Calculations on ordered In₀.₅Ga₀.₅Sb (P3m1, #156) with LDA (remark: without LO-TO splitting) yield a highest phonon wavenumber at q = 0 (without LO–TO splitting) of 212 cm^-1.

Calculations on InCd₂Ag₄Pd (R3̄m, #166) with MACE-MPA-0 (machine-learned potential) (remark: without LO-TO splitting) yield a highest phonon wavenumber at q = 0 (without LO–TO splitting) of 134 cm^-1.

With MACE-MPA-0 (machine-learned potential), we obtain for V₆PN₂ (P3̄1m, #162) (remark: without LO-TO splitting) a highest phonon wavenumber at q = 0 (without LO–TO splitting) of 513 cm^-1.

Calculations on 1T-PtSe2 (P-3m1) (-1% uniaxial strain along [1-100]) with PBE+D3(BJ) (remark: without LO-TO splitting) yield a highest phonon wavenumber at q = 0 (without LO–TO splitting) of 218 cm^-1.

Calculations on ordered Sn₀.₅Ge₀.₅Se (Pmc2₁, #26) (-4.5% uniaxial strain along [100]) with rVV10 (remark: without LO-TO splitting) yield a highest phonon wavenumber at q = 0 (without LO–TO splitting) of 207 cm^-1.

Calculations on Sn₂PbCaO₆ (Pmm2, #25) with MACE-MPA-0 (machine-learned potential) (remark: without LO-TO splitting) yield a highest phonon wavenumber at q = 0 (without LO–TO splitting) of 716 cm^-1.

Calculations on PtSnTaS₆ (P3m1, #156) with rev-vdW-DF2 (remark: without LO-TO splitting) yield a highest phonon wavenumber at q = 0 (without LO–TO splitting) of 361 cm^-1.

Calculations on ordered In₀.₂₅Ga₀.₅Al₀.₂₅Sb (R3m, #160) with PET-MAD-S 1.6 (machine-learned potential) (remark: without LO-TO splitting) yield a highest phonon wavenumber at q = 0 (without LO–TO splitting) of 315 cm^-1.